First-principles data

Crystal; Symmetry; Theory; Remark; Result
Ba8BiRh7F40(010) surface; P-1; DFT (r2SCAN); may be polar; surface energy 0.64 J/m2
Cu2GaAlSeS3; P1; DFT (r2SCAN); -; net magnetic moment 0.00 μB/atom
D03 Ta3W; -; r²SCAN+rVV10; -; formation energy -0.04 eV/atom
Ag16In7B8AsS32(101) surface; I-4; DFT (r2SCAN); -; surface energy 0.39 J/m2